First-principles data

| compound | symmetry | functional | calculated smallest direct gap [eV] |
|---|---|---|---|
| InS3Sb | Cmc2_1 | HISS | 1.925 |